Computed values

formula	case	theory	remark	IAO partial charge on Si in the ground state [e]
SiO2 on Si(001) (model 2)	Si atom (bonded to 1 F at 1.61 Å and 3 Si at 2.31 to 2.42 Å; bonded to the added F; 1.5 Å into the Si from the interface) at an O vacancy with added 2 F (charge 0; 0.4 Å into the amorphous SiO2 from the interface) in a stack	HSE	one small model of the interface	0.66
(001) silicon with HfO2 over an interlayer of SiO2	Si atom (bonded to 1 H at 1.49 Å, 2 O at 1.62 to 1.63 Å and 1 Si at 2.37 Å; bonded to the added H; 0.1 Å into the Si from the Si/SiO2 interface at the channel's upper face) at interstitial H (charge 0; spin moment 1 μB; 0.2 Å into the Si from the Si/SiO2 interface at the channel's upper face) in a stack	HSE	one small model of the interface	1.16